Calculated properties

Within rev-vdW-DF2//r2SCAN+rVV10, the reaction HfCl4 → HfCl3* + Cl* (dissociative adsorption) on bare β-Si3N4(0001) (1.50 nm² cell) (remark: r2SCAN+rVV10 missed its lab check on barriers; a higher saddle may lie on the way; other bonds change too; the saddle covers only a later part of the step; the saddle covers only part of the step) is found to have an activation energy for the back reaction of 1.92 eV. Within RPBE//r2SCAN+rVV10, the etch step (*O)SiF3 + ClF3(g) → *OClF2 + SiF4(g) (ClF3 breaking the last Si-O back bond; once the site has reacted with 2 HF) on OH-terminated SiO2(101) (α-cristobalite, single silanols, 4.9 OH nm⁻²) (simulation cell of 1.63 nm²) (remark: r2SCAN+rVV10 missed its lab check on barriers; a higher saddle may lie on the way; a lower path may exist; the saddle covers only a later part of the step; the saddle covers only part of the step) is found to have a reverse barrier from the adsorbed products of 1.57 eV. A Si dangling bond (backed by three Si, a centre of the Pb family) near the interface of SiO2 on Si0.75Ge0.25(110) strained to Si (0.7 Å into the Si0.75Ge0.25 from interface 2, total charge 0, reaction: Si-H + H2O → Si-OH + H2) was studied in HSE06 (remark: one path at one site in one model; the bonds that change differ from those named; the products have a lower arrangement; not checked against measurements), where its barrier height for the reverse reaction equals 0.98 eV. The reaction Ge2H5* + H* → GeH2* + GeH4(g) (elimination from an adsorbed fragment; the group's GeH3 leaves with the other site's H, and its Ge atom bonds to that site) at the two atoms of one dimer (Si-Ge2H5 and Si-H) on otherwise H-terminated Si(001)-(2×1) (in-plane supercell area of 2.36 nm²) was studied in HSE06-D3(BJ)//r2SCAN+rVV10 (remark: not checked against measurements; a higher saddle may lie on the way; other bonds change too; the saddle covers only part of the step), where its backward barrier, taken as the largest minimum-to-saddle rise equals 1.22 eV.